Calculated properties

At the r2SCAN+rVV10 level, Ba4AsCl5 (Immm, no. 71) shows an electron density-of-states effective mass of 1.1 mₑ, an effective density of states for electrons at T = 300 K of 2.9e+19 per cm³, a spacing of the two lowest CBs of 0.69 eV, an effective mass (holes) of 3.7 mₑ, a hole DOS effective mass of 7.0 mₑ and a valence-band effective DOS at 300 K of 4.6e+20 per cm³.